According to r2SCAN meta-GGA, Ba4AgGa3 (space group #25) has a Ba 5p electron count per atom (filled states) of 6.0, an EF-referenced center of mass of the occupied Ba 5p partial DOS of -14.26 eV, an Ag 4d electron count per atom (filled states) of 9.8, an EF-referenced center of mass of the occupied Ag 4d partial DOS of -5.04 eV, a Ga 4s electron count per atom (filled states) of 1.5 and an EF-referenced center of mass of the occupied Ga 4s partial DOS of -5.91 eV. At the r²SCAN+U level, AgMnP2O7 (space group #14) shows an Ag 4d electron count per atom (filled states) of 9.9, an Ag 4d-band center vs. VBM (occupied states) of -1.02 eV, a Mn 3d electron count per atom (filled states) of 4.8, a Mn 3d-band center vs. VBM (occupied states) of -3.79 eV, a P 3p electron count per atom (filled states) of 1.1 and a P 3p-band center vs. VBM (occupied states) of -6.29 eV. At the r2SCAN meta-GGA level, TaFeSi (space group #11) shows a Ta 5d electron count per atom (filled states) of 4.2, an EF-referenced center of mass of the occupied Ta 5d partial DOS of -3.09 eV, a Fe 3d electron count per atom (filled states) of 6.8, an EF-referenced center of mass of the occupied Fe 3d partial DOS of -2.74 eV, a Si 3p electron count per atom (filled states) of 3.1 and an EF-referenced center of mass of the occupied Si 3p partial DOS of -4.37 eV. According to r2SCAN meta-GGA, Sr2Fe(CN)2 (space group Ibam) has a Fe 3d electron count per atom (filled states) of 6.9, a Fe 3d-band center vs. VBM (occupied states) of -1.72 eV, a C 2p electron count per atom (filled states) of 2.9, a C 2p-band center vs. VBM (occupied states) of -5.22 eV, a N 2p electron count per atom (filled states) of 4.2 and a N 2p-band center vs. VBM (occupied states) of -4.48 eV. At the r2SCAN meta-GGA level, Zr3TiRh4 (space group #123) shows a Zr 4d electron count per atom (filled states) of 2.9, an EF-referenced center of mass of the occupied Zr 4d partial DOS of -2.73 eV, a Ti 3d electron count per atom (filled states) of 2.7, an EF-referenced center of mass of the occupied Ti 3d partial DOS of -2.84 eV, a Rh 4d electron count per atom (filled states) of 8.3 and an EF-referenced center of mass of the occupied Rh 4d partial DOS of -3.24 eV. According to r²SCAN+rVV10, TlSbSiSe4 (space group P21/m) has a Si 3p electron count per atom (filled states) of 2.3, a Se 4p electron count per atom (filled states) of 4.5 and a Se 4p-band center vs. VBM (occupied states) of -2.29 eV. According to r2SCAN meta-GGA, antiperovskite Sm3InN has a N 2p electron count per atom (filled states) of 4.0 and an EF-referenced center of mass of the occupied N 2p partial DOS of -3.46 eV. At the r2SCAN meta-GGA level, Sc4GeS3 (space group #139) shows a Sc 3d electron count per atom (filled states) of 1.9, an EF-referenced center of mass of the occupied Sc 3d partial DOS of -3.41 eV, a Ge 4s electron count per atom (filled states) of 1.4, an EF-referenced center of mass of the occupied Ge 4s partial DOS of -9.08 eV, a Ge 4p electron count per atom (filled states) of 3.4 and an EF-referenced center of mass of the occupied Ge 4p partial DOS of -2.40 eV. At the r²SCAN+rVV10 level, MgHgSe2 (space group C2/m) shows a Hg 5d electron count per atom (filled states) of 9.9, a Hg 5d-band center vs. VBM (occupied states) of -6.74 eV, a Se 4p electron count per atom (filled states) of 5.1 and a Se 4p-band center vs. VBM (occupied states) of -2.15 eV. According to r2SCAN meta-GGA, TaRh2Cu (space group #225) has a Ta 5d electron count per atom (filled states) of 3.7, an EF-referenced center of mass of the occupied Ta 5d partial DOS of -3.74 eV, a Rh 4d electron count per atom (filled states) of 8.3, an EF-referenced center of mass of the occupied Rh 4d partial DOS of -3.42 eV, a Cu 3d electron count per atom (filled states) of 9.7 and an EF-referenced center of mass of the occupied Cu 3d partial DOS of -2.74 eV. According to r2SCAN meta-GGA, BaRh2O6 (space group #162) has a Ba 5p electron count per atom (filled states) of 5.9, an EF-referenced center of mass of the occupied Ba 5p partial DOS of -11.28 eV, a Rh 4d electron count per atom (filled states) of 6.7, an EF-referenced center of mass of the occupied Rh 4d partial DOS of -4.19 eV, an O 2p electron count per atom (filled states) of 4.8 and an EF-referenced center of mass of the occupied O 2p partial DOS of -3.50 eV. According to r²SCAN+rVV10, C13H11N7O3 (space group P2/c) has a C 2p electron count per atom (filled states) of 2.5, a C 2p-band center vs. VBM (occupied states) of -5.13 eV, a H 1s electron count per atom (filled states) of 0.6, a H 1s-band center vs. VBM (occupied states) of -6.16 eV, an O 2p electron count per atom (filled states) of 4.7 and an O 2p-band center vs. VBM (occupied states) of -2.87 eV. At the r²SCAN+rVV10 level, Tl3Bi2CrSe6 (space group #12) shows a Cr 3d electron count per atom (filled states) of 4.7, a Cr 3d-band center vs. VBM (occupied states) of -2.40 eV, a Se 4p electron count per atom (filled states) of 4.6 and a Se 4p-band center vs. VBM (occupied states) of -2.73 eV. According to r2SCAN meta-GGA, V2Ni5Pt2 (space group #2) has a V 3d electron count per atom (filled states) of 3.9, an EF-referenced center of mass of the occupied V 3d partial DOS of -2.35 eV, a Ni 3d electron count per atom (filled states) of 8.8, an EF-referenced center of mass of the occupied Ni 3d partial DOS of -1.94 eV, a Pt 5d electron count per atom (filled states) of 8.9 and an EF-referenced center of mass of the occupied Pt 5d partial DOS of -4.45 eV. At the r²SCAN+rVV10 level, Cs3KAg2H6 (space group #164) shows a Cs 5p electron count per atom (filled states) of 6.0, a Cs 5p-band center vs. VBM (occupied states) of -8.55 eV, a K 3p electron count per atom (filled states) of 6.0, a K 3p-band center vs. VBM (occupied states) of -13.60 eV, an Ag 4d electron count per atom (filled states) of 9.9 and an Ag 4d-band center vs. VBM (occupied states) of -3.31 eV. According to r2SCAN meta-GGA, LaAgAl5 (space group #123) has a La 5d electron count per atom (filled states) of 2.9, an EF-referenced center of mass of the occupied La 5d partial DOS of -2.73 eV, a La 4f electron count per atom (filled states) of 0.2, an EF-referenced center of mass of the occupied La 4f partial DOS of -1.23 eV, an Ag 4d electron count per atom (filled states) of 9.6 and an EF-referenced center of mass of the occupied Ag 4d partial DOS of -6.64 eV. At the r2SCAN meta-GGA level, MoCrNiRu (space group #47) shows a Mo 4d electron count per atom (filled states) of 5.2, an EF-referenced center of mass of the occupied Mo 4d partial DOS of -3.08 eV, a Cr 3d electron count per atom (filled states) of 5.0, an EF-referenced center of mass of the occupied Cr 3d partial DOS of -2.16 eV, a Ni 3d electron count per atom (filled states) of 8.7 and an EF-referenced center of mass of the occupied Ni 3d partial DOS of -2.26 eV. According to r2SCAN meta-GGA, La3YNi4 (space group #25) has a La 5d electron count per atom (filled states) of 2.4, an EF-referenced center of mass of the occupied La 5d partial DOS of -2.01 eV, a La 4f electron count per atom (filled states) of 0.2, an EF-referenced center of mass of the occupied La 4f partial DOS of -1.55 eV, an Y 4d electron count per atom (filled states) of 2.0 and an EF-referenced center of mass of the occupied Y 4d partial DOS of -1.94 eV. At the r2SCAN meta-GGA level, Ti3Fe8Sn (space group #160) shows a Ti 3d electron count per atom (filled states) of 2.9, an EF-referenced center of mass of the occupied Ti 3d partial DOS of -1.95 eV, a Fe 3d electron count per atom (filled states) of 6.8, an EF-referenced center of mass of the occupied Fe 3d partial DOS of -2.59 eV, a Sn 5s electron count per atom (filled states) of 1.4 and an EF-referenced center of mass of the occupied Sn 5s partial DOS of -8.55 eV. According to r2SCAN meta-GGA, Pb2TiF8 (space group C2/m) has a Pb 6s electron count per atom (filled states) of 1.9, a Pb 6s-band center vs. VBM (occupied states) of -4.13 eV, a Pb 6p electron count per atom (filled states) of 0.6, a Pb 6p-band center vs. VBM (occupied states) of -3.34 eV, a Ti 3d electron count per atom (filled states) of 1.7 and a Ti 3d-band center vs. VBM (occupied states) of -4.19 eV. According to r²SCAN+rVV10, Sr6Ge2NF (space group Fm-3m) has a Ge 4s electron count per atom (filled states) of 1.7, a Ge 4s-band center vs. VBM (occupied states) of -7.44 eV, a Ge 4p electron count per atom (filled states) of 4.3, a Ge 4p-band center vs. VBM (occupied states) of -1.27 eV, a N 2p electron count per atom (filled states) of 4.9 and a N 2p-band center vs. VBM (occupied states) of -2.65 eV. According to r2SCAN meta-GGA, ScHf2N2 (space group #71) has a Sc 3d electron count per atom (filled states) of 1.8, an EF-referenced center of mass of the occupied Sc 3d partial DOS of -2.23 eV, a Hf 5d electron count per atom (filled states) of 2.6, an EF-referenced center of mass of the occupied Hf 5d partial DOS of -3.11 eV, a N 2p electron count per atom (filled states) of 4.1 and an EF-referenced center of mass of the occupied N 2p partial DOS of -5.15 eV. At the r2SCAN meta-GGA level, Ti8MnPd3 (space group #123) shows a Ti 3d electron count per atom (filled states) of 2.9, an EF-referenced center of mass of the occupied Ti 3d partial DOS of -1.43 eV, a Mn 3d electron count per atom (filled states) of 5.8, an EF-referenced center of mass of the occupied Mn 3d partial DOS of -2.19 eV, a Pd 4d electron count per atom (filled states) of 9.2 and an EF-referenced center of mass of the occupied Pd 4d partial DOS of -4.08 eV. At the r2SCAN meta-GGA level, Pd10Au11Sn3 (space group P4mm) shows a Pd 4d electron count per atom (filled states) of 9.4, an EF-referenced center of mass of the occupied Pd 4d partial DOS of -2.68 eV, an Au 5d electron count per atom (filled states) of 9.8, an EF-referenced center of mass of the occupied Au 5d partial DOS of -4.28 eV, a Sn 5s electron count per atom (filled states) of 1.4 and an EF-referenced center of mass of the occupied Sn 5s partial DOS of -7.69 eV.